[r²SCAN] orthorhombic O₄SSiY₂ in Pbcm: elastic stiffness C11 = 157 GPa, elastic stiffness C12 = 52.1 GPa, elastic stiffness C13 = 31.1 GPa, elastic stiffness C22 = 237 GPa, elastic stiffness C23 = 57.8 GPa, elastic stiffness C33 = 225 GPa